Computed values

orthorhombic iron(III) oxide bromide (#59)
functional: r2SCAN+U
net magnetization: 0.00 μ_B/atom

rhombohedral Bi₅Mg₅Pr₂ (#166)
functional: r²SCAN
remark: 4f moments left out
net magnetization: 0.00 μ_B/atom

tetragonal FeN₂Ti (#141)
functional: r²SCAN
net magnetization: 0.00 μ_B/atom

monoclinic AuCl₄PdRb (#15)
functional: r²SCAN
crystallographic density Dx: 4.44 g cm⁻³
energy relative to competing phases: 29 meV atom⁻¹
cohesive energy Ec: 2.96 eV per atom

cubic dipotassium hexachlororhenate
functional: HSE
maximum on-site magnetic moment: 1.88 μ_B
saturation magnetic polarisation Js: 0.00 T
E(lowest non-FM order) − E(FM): -8 meV per magnetic atom
experimental value: ordered moment = 2.6 μB (for Re, 4.2 K)

Li7Ag5S6 (P1)
functional: r2SCAN+rVV10
V/N: 17.2 Å3/atom

tetragonal I₂MgO₂Sr₂ (#139)
functional: HSEsol
net magnetization: 0.00 μ_B/atom

Mg5O4Te (P4/nmm)
functional: r2SCAN+rVV10
E_f: -2.42 eV per atom

tetragonal Ga₂Rh₂Sr (#139)
functional: r²SCAN
E_f: -0.76 eV per atom

rhombohedral C₅TiW₄ (#166), no spin
functional: r²SCAN
incompressibility: 374 GPa

triclinic B₂Cl₉Li₃ (#2)
functional: r2SCAN+rVV10
E_f: -1.55 eV per atom

orthorhombic LiMnP (#70)
functional: r2SCAN+rVV10
E_f: -0.74 eV per atom